Calculated properties

When H2O attack and B-N bond breaking in B(NH2)(OH)-NHB(NH2)2 (cluster representing boron nitride), in water (3 further explicit waters, in pure water, associative path) is calculated with ωB97M-V/C-PCM//B3LYP-D4 (remark: this method missed its lab check), the free energy ΔG of the fourth reaction intermediate referenced to infinitely separated reactants (adduct, 25 °C) is 37.6 kJ/mol, the relative free energy ΔG of the B–N bond-breaking transition state TS5 at 25 °C (separated reactants taken as zero) is 51.4 kJ/mol and the G_rel of the product complex (25 °C, reference: infinitely separated reactants) is -2.2 kJ/mol.